Calculated properties

## gas-phase ion-pair formation e⁻ + Mo(CO)(CNMe) → Mo(CNMe)⁻ + CO⁺ + e⁻, CNMe: methyl isocyanide
CCSD(T)//ωB97X-D3(BJ) results
remark: not checked against measurements; some of this molecule's thresholds have a large triples correction; a ground state's spin is unsure
reaction threshold energy from thermochemistry at 0 K: 14.53 eV

## amorphous ternary oxide containing indium and gallium in a mole ratio of 3 to 1, O atom (bonded to 2 In and 1 Ga; 3.54 Å from the defect) at interstitial H (charge +1; as a hydroxyl; nearest metals In at 2.6 Å, In at 2.7 Å, In at 2.8 Å, In at 2.9 Å and In at 3.0 Å)
LAK on r2SCAN geometries results
remark: such values missed their lab check; a learned potential made the glass; includes a lasting rearrangement of the glass
¹⁷O quadrupole coupling C_Q (eQV_zz/h): 4.85 MHz

## clean GaAs(110), reaction Be (adatom) + Ga (top layer) → Be (top layer) + Ga (adatom) (an adatom's exchange into the top layer), 1.35 nm² cell
RPBE//r2SCAN+rVV10 results
remark: not checked against measurements
E$_{rxn}$: -0.92 eV

## ZnMe2 adsorbed on bare NiSi(010), in the setting Pnma, whose b is the shortest axis, coverage 0.89 per nm², reacted: split into ZnCH3 (on Ni and Si) and CH3 (on Si), 1 Zn-C bond opened
r2SCAN+rVV10 results
remark: not checked against measurements; the thin slab distorts; the surface is metastable, as it has a lower form; other products may be lower
energy change on reactive adsorption of the gas-phase molecule (negative if exothermic): -2.68 eV

## a single Ir adatom on Si(111), with one Cl on each top Si atom
rev-vdW-DF2 results
remark: the same calculation in r2SCAN+rVV10 missed its lab check on barriers; it lies within the top layers, so is no ordinary adatom; the saddle lies beneath the surface
lowest-barrier direction's hop activation energy: 0.332 eV

## initially clean m-ZrO$_2$(-111) with an adsorbed HCl density of 5.3 × 10¹⁴ cm⁻², simulation cell with a 1.33 nm² cross-section parallel to the surface
HSE06//r2SCAN+rVV10 results
remark: a rebuilt layer, which a real surface needn't reach
highest occupied state of the slab relative to the vacuum level: -8.45 eV
absolute conduction band edge energy of the slab (vacuum scale): -3.65 eV

## the gas-phase dissociative ionization e⁻ + c-C4HF7 → C4HF6 (SMILES F[C]1C(F)C(F)(F)C1(F)F) + F⁺ + 2 e⁻, parent molecule: heptafluorocyclobutane
r2SCAN-D4//ωB97X-D3(BJ) results
reaction threshold energy from thermochemistry at 0 K: 22.27 eV

## wurtzite GaN with Ca on 8.33% of the cation sites and Ti on 8.33% of the cation sites, stress-free, one quasi-random Ga40Ca4Ti4N48 cell
DFT-r2SCAN results
remark: the same calculation in r2SCAN+rVV10 missed its lab check
high-frequency dielectric constant perpendicular to the c axis: 5.76
optical dielectric constant along the c-axis: 5.99